1. TiPd7 (space group Fm-3m), +1.5% biaxial strain in the (001) plane: HSE06 volume 15.0 Å^3/atom
2. orthorhombic GaLa2Si3 (space group Pmm2), on the lattice of Sr2GaSi3: HISS+SOC calculated band gap Eg 0.00 eV
3. LaYSb2B2N2 (space group P4mm): LDA calculated band gap Eg 0.00 eV
4. monoclinic Cu3TaTi2 (space group P2/m): LDA (remark: doubtful: it includes the strain energy of another functional's geometry) enthalpy of formation -0.01 eV per atom
5. monoclinic ordered Sn0.5Si0.125Ge0.375 (space group Cm), +0.5% uniaxial strain along [001]: r²SCAN lattice constant a 16.03 Å, lattice constant b 4.294 Å, c lattice constant 7.470 Å, density 5.261 g/cc, average nearest-neighbor distance 2.542 Å, shortest center-to-vertex distance in the Sn coordination polyhedron 2.619 Å
6. MoP (space group P-6m2), +3% biaxial strain in the (11-20) plane, other dimensions held: r²SCAN average nearest-neighbor distance 2.500 Å, shortest center-to-vertex distance in the P coordination polyhedron 2.500 Å, first-shell P bond distance (max.) 2.518 Å
7. tetragonal LaSnY2 (space group P4mm): MS-PBEl (remark: doubtful: it includes the strain energy of another functional's geometry) enthalpy of formation -0.39 eV per atom
8. orthorhombic AsB4PSb2 (space group Amm2), +0.75% biaxial strain in the (010) plane: HSE06 calculated Eg (direct) 1.316 eV
9. CoBiTe (space group Pmn21): HSE06 enthalpy of formation -0.07 eV per atom
10. trigonal At2Zn (space group P-3m1): r²SCAN+D3(BJ) mh* (harmonic average over directions) 0.470 m0
11. CdHe2TiF6 (space group Fm-3m): PBEsol εs 6.8
12. orthorhombic La3Mg2O2ScZr2 (space group Fmmm): PBEsol calculated band gap Eg 0.00 eV